wurtzite InN (space group P63mc), vacancy on N's site, charge +1, no free-carrier scattering, 1e20 defects/cm³ / PBEsol (partly with r²SCAN force constants) + T-matrix and Boltzmann transport (remark: the same calculation in r2SCAN missed its lab check on dopants that give free carriers; the defect's scattering is probably a little low; the host's gap nearly or wholly closes in this functional; a lower structure may have been missed; this charge state may not be the stable one) / mean phonon-defect scattering rate (0.5 THz) 0.055 ns⁻¹ / mean phonon-defect scattering rate (1 THz) 1.7 ns⁻¹ / mean phonon-defect scattering rate (1.5 THz) 110 ns⁻¹ / mean phonon-defect scattering rate (2 THz) 64 ns⁻¹ / mean phonon-defect scattering rate (3 THz) 57 ns⁻¹ / mean phonon-defect scattering rate (4 THz) 59 ns⁻¹
4H-SiC (space group P63mc), interstitial Pt, 4H polytype, neutral, 1e20 defects/cm³ / PBEsol (partly with r²SCAN force constants) + T-matrix and Boltzmann transport (remark: the same calculation in r2SCAN missed its lab check; from a small supercell, whose images affect the defect strongly) / mean phonon-defect scattering rate (2 THz) 16 ns⁻¹ / mean phonon-defect scattering rate (3 THz) 750 ns⁻¹ / mean phonon-defect scattering rate (4 THz) 160 ns⁻¹ / mean phonon-defect scattering rate (6 THz) 160 ns⁻¹ / mean phonon-defect scattering rate (8 THz) 160 ns⁻¹ / mean phonon-defect scattering rate (12 THz) 150 ns⁻¹
ZnInGaO$_{4}$ (zinc indium gallium oxide) (space group #160), Hf atom occupying a Zn lattice site (HfZn), ordered model, charge +2, no free-carrier scattering, 1e20 defects/cm³ / HSE06 (partly with r²SCAN force constants) + T-matrix and Boltzmann transport (remark: the same calculation in r2SCAN missed its lab check on dopants that give free carriers; the defect's scattering is probably a little low; the real, disordered material conducts heat much less well) / mean phonon-defect scattering rate (0.5 THz) 0.023 ns⁻¹
β-Ga2O3 (space group C2/m), interstitial Fe, charge +3, 5 unpaired electrons, no free-carrier scattering, 1e20 defects/cm³ / PBEsol (partly with r²SCAN force constants) + T-matrix and Boltzmann transport (remark: the same calculation in r2SCAN missed its lab check on dopants that give free carriers; the defect's scattering is probably a little low; leaves out scattering by the defect's spin or reorientation; the longest shear waves are probably too slow; rough, as a distortion around the defect is nearly unstable) / mean phonon-defect scattering rate (1 THz) 3.1 ns⁻¹
zinc blende InP, Ba atom occupying an In lattice site (BaIn), charge -1, no free-carrier scattering, 1e20 defects/cm³ / r²SCAN + T-matrix and Boltzmann transport (remark: this method missed its lab check on dopants that give free carriers; the defect's scattering is probably a little low; rough, as an atom is too loosely held to be harmonic; its structure depends on the supercell's size) / mean phonon-defect scattering rate (0.5 THz) 2.4 ns⁻¹ / mean phonon-defect scattering rate (1 THz) 14 ns⁻¹ / mean phonon-defect scattering rate (1.5 THz) 61 ns⁻¹ / mean phonon-defect scattering rate (2 THz) 70 ns⁻¹ / mean phonon-defect scattering rate (3 THz) 46 ns⁻¹
cubic ZnTe, interstitial H atom (H$_{\mathrm{i}}$), charge -1, no free-carrier scattering, 1e20 defects/cm³ / r²SCAN + T-matrix and Boltzmann transport (remark: this method missed its lab check on dopants that give free carriers; the defect's scattering is probably a little low; rough, as an atom is too loosely held to be harmonic) / mean phonon-defect scattering rate (0.5 THz) 1.2 ns⁻¹ / mean phonon-defect scattering rate (1 THz) 37 ns⁻¹ / mean phonon-defect scattering rate (1.5 THz) 50 ns⁻¹ / mean phonon-defect scattering rate (2 THz) 59 ns⁻¹
bixbyite In2O3 (space group Ia-3), Ca on In's site, C2-symmetric In site, charge +1, no free-carrier scattering, 1e20 defects/cm³ / r²SCAN + T-matrix and Boltzmann transport (remark: this method missed its lab check on dopants that give free carriers; the defect's scattering is probably a little low) / mean phonon-defect scattering rate (0.5 THz) 0.10 ns⁻¹ / mean phonon-defect scattering rate (1 THz) 1.6 ns⁻¹ / mean phonon-defect scattering rate (1.5 THz) 9.4 ns⁻¹ / mean phonon-defect scattering rate (2 THz) 34 ns⁻¹ / mean phonon-defect scattering rate (3 THz) 59 ns⁻¹ / mean phonon-defect scattering rate (4 THz) 71 ns⁻¹
Si-I, substitutional Br impurity (BrSi), charge +2, 1 unpaired electron, no free-carrier scattering, 1e20 defects/cm³ / HSE06 (partly with r²SCAN force constants) + T-matrix and Boltzmann transport (remark: the same calculation in r2SCAN missed its lab check on dopants that give free carriers; leaves out scattering by the defect's spin or reorientation; from a small supercell, whose images affect the defect strongly; rough, as an atom is too loosely held to be harmonic) / mean phonon-defect scattering rate (1 THz) 1.1 ns⁻¹ / mean phonon-defect scattering rate (1.5 THz) 27 ns⁻¹ / mean phonon-defect scattering rate (2 THz) 78 ns⁻¹ / mean phonon-defect scattering rate (3 THz) 140 ns⁻¹ / mean phonon-defect scattering rate (4 THz) 160 ns⁻¹ / mean phonon-defect scattering rate (6 THz) 100 ns⁻¹